First-principles data

According to hybrid DFT (HSE06), a single Cl-for-O substitution in amorphous-phase InGaZnO4 (per-site values, averaged) (remark: a learned potential made the glass; not checked against measurements; some of the neutral vacancies are shallow in r2SCAN, and may ionise in a larger cell) has a Fermi level, counted upwards from the conduction band minimum, at which the ion takes two electrons and parts into a neutral O vacancy and a distant ion (charge +1) of 0.42 eV.